Calculated properties

We ran scalar-relativistic Hartree-Fock on an isolated pair of neutral Al and Sr atoms (lowest electronic state found, head-on collision, by centre-of-mass energy) (remark: not checked against measurements) and found that its distance of closest approach r0 at E = 1000 eV is 0.506 Å and its distance of closest approach r0 at E = 3000 eV is 0.3297 Å.

We ran r²SCAN on an In atom (with a share of the trapped electrons; neighbours O at 2.08, 2.09 and 2.18 Å; nearest metal Ga at 2.60 Å; 2.91 Å from the defect) at interstitial H (charge -1; as a hydroxyl; nearest metals Zn at 2.3 Å, In at 2.6 Å, Zn at 2.9 Å, In at 2.9 Å and Ga at 2.9 Å) in amorphous InGaZnO4 of low density (5.53 g/cm³) (remark: such values missed their lab check, which had only other elements; a learned potential made the glass; metals trap two of the electrons, and in HSE06 such forms are almost never as stable as charge +1) and found that its C_Q(¹¹⁵In) is -418 MHz and its quadrupole asymmetry parameter η is 0.35.

When CF4 adsorbed on bare GaN(10-10) (coverage 1.01 per nm², intact) is calculated with r2SCAN+rVV10, the substrate deformation energy E_def,sub is 0.00 eV, the E_def(adsorbate) is 0.01 eV, the adsorbate-slab interaction energy, excluding deformation energies is -0.33 eV, the nonlocal dispersion contribution to the adsorption energy is -0.18 eV, the ΔZPE_ads is 0.01 eV and the highest harmonic vibrational frequency of the adsorbate is 1271 cm-1.

When SiH₄ adsorbed at the bare (100) facet of TiN (coverage 0.86 per nm², intact) is calculated with rev-vdW-DF2, the length of the shortest adsorbate-to-surface Si-N bond is 1.77 Å.

When gaseous SeH(CF3) (name: hydrido(trifluoromethyl)selenium) is calculated with ωB97M-V//ωB97X-D3(BJ), the vertical ionization potential is 10.19 eV.

We ran GGA-PBEsol on Ruddlesden–Popper Zr₂Sr₃O₇ (space group Cmc2₁) (remark: not checked against measurements) and found that its static dielectric constant (at 0 K) is 28.1.

When the CH⁻ + NCC fragmentation channel in DEA to gaseous HC₃N (parent molecule: cyanoacetylene) is calculated with PBE0-D3(BJ)//ωB97X-D3(BJ) (remark: not checked against measurements), the 0 K thermochemical threshold energy is 7.93 eV.

When a Zn atom (with a share of the trapped electrons; neighbours O at 1.95, 2.08 and 2.08 Å; nearest metal Ga at 2.38 Å; 2.48 Å from the defect) at interstitial H (charge -1; as a hydroxyl; nearest metals Zn at 2.4 Å, Zn at 2.5 Å, Ga at 2.5 Å, Zn at 2.8 Å and In at 3.1 Å) in amorphous In-Ga-Zn oxide (In:Ga:Zn = 1:3:2) is calculated with r²SCAN (remark: not checked against measurements; a learned potential made the glass; metals trap two of the electrons, and in HSE06 such forms are almost never as stable as charge +1; includes a lasting rearrangement of the glass; without the cell's charged background, about 0.2 eV higher per unit of positive charge; with the core hole its sign may differ), the Zn 1s XPS binding energy shift (initial-state approximation) referenced to the mean of all Zn sites in the defect-free film is 0.81 eV and the initial-state ΔBE(Zn 1s) vs. the same atom without the defect is 0.44 eV.

We ran r2SCAN+rVV10//rev-vdW-DF2 on hexagonal Laves phase Al₂Zr (remark: not checked against measurements) and found that its ΔGf(200 °C), harmonic approximation is -0.584 eV/atom, its ΔGf(300 °C), harmonic approximation is -0.577 eV/atom and its ΔGf(400 °C), harmonic approximation is -0.570 eV/atom.

We ran transition-state theory on ωB97M(2)//PBE0-D3(BJ) on the gas-phase reaction SiH2(NEt2)2 + NH3 → SiH2(NH2)(NEt2) + HNEt2 (remark: not checked against measurements; the barrier from the reactants' complex may be much higher) and found that its log10 of the rate per molecule in s⁻¹ at a co-reactant partial pressure of 100 Pa and 200 °C is -11.6, its log10 of the rate per molecule in s⁻¹ at a co-reactant partial pressure of 100 Pa and 300 °C is -9.3 and its log10 of the rate per molecule in s⁻¹ at a co-reactant partial pressure of 100 Pa and 400 °C is -7.7.

We ran scalar-relativistic MP2 on an isolated pair of neutral Al and Sn atoms (lowest electronic state found, head-on collision, by centre-of-mass energy) (remark: not checked against measurements) and found that its distance of closest approach r0 at E = 1000 eV is 0.536 Å.

When the reaction Ga* + 3 F* + 2 Hhfac(g) → Ga vacancy + GaF(hfac)2(g) + 2 HF(g) at a top Ga atom (originally bonded to 3 F and 2 O) on β-Ga₂O₃(010) slab with a fluorinated surface holding 11.6 F per nm² (1.37 nm² cell) is calculated with rev-vdW-DF2//r2SCAN+rVV10 (remark: r2SCAN+rVV10 missed its lab check on which materials etch; the surface is metastable, as it has a lower form), the overall ΔE per removed atom is 3.20 eV.

We ran r2SCAN+rVV10 on the band of the rock of NH2 bonded to Si (3 modes per cell) at the reacting site before the step N-H* + SiMe3(NMe2) → N-SiMe3* + HNMe2 on dimerized Si(100)-(2×1) slab with one Si–NH₂ and one Si–H bond per dimer (all Si–NH₂ on the same side of the row) (1.2 nm² cell) and found that its intensity-weighted mean harmonic frequency is 856 cm-1 and its harmonic frequency of the deuterated isotopologue (D replacing H) is 644 cm-1.

We ran r2SCAN+rVV10 on the reaction Cl* + H* → HCl(g) (recombinative desorption) at neighbouring atoms of two dimers in one row (Si-Cl and Si-H) on otherwise clean Si(001)-2×1, with one As atom as the first atom's partner in its dimer (2.36 nm² cell) and found that its zero-point energy correction to the reaction energy to the separated products is -0.08 eV.

When the gas-phase ion-pair formation e⁻ + SiCl2(SMe) → SiCl(SMe)⁺ + Cl⁻ + e⁻ is calculated with r2SCAN-D4//ωB97X-D3(BJ) (remark: not checked against measurements), the 0 K thermochemical threshold energy is 8.02 eV.

When F atom elimination from BF(OH)₂ upon gas-phase electron capture to leave the B(OH)₂⁻ anion is calculated with B2GP-PLYP-D3(BJ)//ωB97X-D3(BJ) (remark: not checked against measurements), the 0 K thermochemical threshold energy is 6.77 eV.